Calculated properties

Task: estimate the r2SCAN result for TlWAsO6 [Ima2, No. 46].
Answer: average Bader charge of Tl 0.87 e, average Bader charge of W 3.15 e, average Bader charge of As 2.97 e and average Bader charge of O -1.16 e

Task: estimate the r2SCAN result for Pd3Zn4 [R-3m].
Answer: average Bader charge of Pd -0.57 e and average Bader charge of Zn 0.43 e

Q: What does r2SCAN give for BaSr3 [P4/mmm, No. 123]?
A: The average Bader charge of Ba is 0.28 e and the average Bader charge of Sr is -0.09 e.

Q: What does r²SCAN+rVV10 give for Tl3BiS3 [P21/m]?
A: The average Bader charge of Tl is 0.52 e, the average Bader charge of Bi is 1.36 e and the average Bader charge of S is -0.98 e.

Task: estimate the r2SCAN result for Ca2NiIn8 [P4/mmm, No. 123].
Answer: average Bader charge of Ca 1.28 e, average Bader charge of Ni -0.53 e and average Bader charge of In -0.25 e

Task: estimate the r²SCAN+U result for Na3Cr3GeO8 [R-3m, No. 166].
Answer: average Bader charge of Na 0.87 e, average Bader charge of Cr 1.84 e, average Bader charge of Ge 2.45 e and average Bader charge of O -1.32 e

Task: estimate the r2SCAN result for HfSnSi2O7 [C2].
Answer: average Bader charge of Hf 2.78 e, average Bader charge of Sn 1.53 e, average Bader charge of Si 3.33 e and average Bader charge of O -1.57 e

Task: estimate the r2SCAN result for Sc5Pd6Ag [Immm].
Answer: average Bader charge of Sc 1.61 e, average Bader charge of Pd -1.30 e and average Bader charge of Ag -0.29 e

Task: estimate the r²SCAN+rVV10 result for CsUPo2 [P63/mmc, No. 194].
Answer: average Bader charge of Cs 0.74 e, average Bader charge of U 1.64 e and average Bader charge of Po -1.19 e

Q: What does r2SCAN give for Ta5Cr [C2/m, No. 12]?
A: The average Bader charge of Ta is 0.05 e and the average Bader charge of Cr is -0.26 e.

Task: estimate the r²SCAN+rVV10 result for rock-salt EuS [Fm-3m].
Answer: average Bader charge of Eu 1.47 e and average Bader charge of S -1.47 e

Q: What does r²SCAN+rVV10 give for Cs2ReIBr5 [I4mm, No. 107]?
A: The average Bader charge of Cs is 0.85 e, the average Bader charge of Re is 1.41 e, the average Bader charge of I is -0.42 e and the average Bader charge of Br is -0.54 e.

Q: What does r2SCAN give for Ca6In5Ga [Cmmm, No. 65]?
A: The average Bader charge of Ca is 1.31 e, the average Bader charge of In is -1.29 e and the average Bader charge of Ga is -1.38 e.

Task: estimate the r2SCAN result for Mg3Au2Ga3 [Cmcm, No. 63].
Answer: average Bader charge of Mg 1.59 e, average Bader charge of Au -1.82 e and average Bader charge of Ga -0.37 e

Q: What does r2SCAN give for Mg2Pd3Hg [Cmmm, No. 65]?
A: The average Bader charge of Mg is 1.59 e, the average Bader charge of Pd is -0.96 e and the average Bader charge of Hg is -0.31 e.

Task: estimate the r²SCAN+rVV10 result for C8H10O4 [P-1, No. 2].
Answer: average Bader charge of C 0.49 e, average Bader charge of H 0.08 e and average Bader charge of O -1.19 e

Task: estimate the r2SCAN result for RuRhPdPt [P4mm, No. 99].
Answer: average Bader charge of Ru 0.32 e, average Bader charge of Rh -0.04 e, average Bader charge of Pd -0.02 e and average Bader charge of Pt -0.26 e

Task: estimate the r2SCAN result for LaSc2Pd9 [P4/mmm, No. 123].
Answer: average Bader charge of La 1.44 e, average Bader charge of Sc 1.67 e and average Bader charge of Pd -0.53 e

Q: What does r2SCAN give for alpha-manganese arsenide?
A: The average Bader charge of Mn is 0.89 e and the average Bader charge of As is -0.89 e.

Q: What does r2SCAN give for palladium ditelluride [Pa-3, No. 205]?
A: The average Bader charge of Pd is -0.14 e and the average Bader charge of Te is 0.07 e.

Task: estimate the r2SCAN result for Mo2Mn4Al3C3 [C2/c, No. 15].
Answer: average Bader charge of Mo 0.63 e, average Bader charge of Mn 0.36 e, average Bader charge of Al 0.51 e and average Bader charge of C -1.41 e

Task: estimate the r2SCAN result for LiMnRuO6 [C2].
Answer: average Bader charge of Li 0.92 e, average Bader charge of Mn 2.00 e, average Bader charge of Ru 2.32 e and average Bader charge of O -0.87 e

Task: estimate the r2SCAN result for YOsB2 [Pnma, No. 62].
Answer: average Bader charge of Y 1.68 e, average Bader charge of Os -0.58 e and average Bader charge of B -0.55 e

Q: What does r²SCAN+rVV10 give for copper(I) azide [I41/amd, No. 141]?
A: The average Bader charge of Cu is 0.83 e and the average Bader charge of N is -0.28 e.

Task: estimate the r2SCAN result for NbAu2Zn [P4/mmm, No. 123].
Answer: average Bader charge of Nb 1.09 e, average Bader charge of Au -0.81 e and average Bader charge of Zn 0.53 e

Task: estimate the r2SCAN result for Mg6Ir7Al16 [Fm-3m].
Answer: average Bader charge of Mg 1.54 e, average Bader charge of Ir -5.37 e and average Bader charge of Al 1.77 e

Q: What does r2SCAN give for Y2ZnO4 [C2/m, No. 12]?
A: The average Bader charge of Y is 2.22 e, the average Bader charge of Zn is 1.21 e and the average Bader charge of O is -1.41 e.

Task: estimate the r2SCAN result for CoPt15Zn4 [P4/mmm, No. 123].
Answer: average Bader charge of Co 0.80 e, average Bader charge of Pt -0.27 e and average Bader charge of Zn 0.81 e

Q: What does r2SCAN give for CaPt4Si2 [P42/mnm, No. 136]?
A: The average Bader charge of Ca is 1.43 e, the average Bader charge of Pt is -0.90 e and the average Bader charge of Si is 1.09 e.

Q: What does r2SCAN give for NdMoBO6 [P21/c, No. 14]?
A: The average Bader charge of Nd is 2.35 e, the average Bader charge of Mo is 2.77 e, the average Bader charge of B is 2.44 e and the average Bader charge of O is -1.26 e.

Q: What does r²SCAN+rVV10 give for AgC3O2N4H3 [P-1, No. 2]?
A: The average Bader charge of Ag is 0.67 e, the average Bader charge of C is 1.05 e, the average Bader charge of O is -1.24 e, the average Bader charge of N is -0.45 e and the average Bader charge of H is 0.16 e.

Task: estimate the r2SCAN result for ZrPO4 [Cm, No. 8].
Answer: average Bader charge of Zr 2.73 e, average Bader charge of P 3.14 e and average Bader charge of O -1.47 e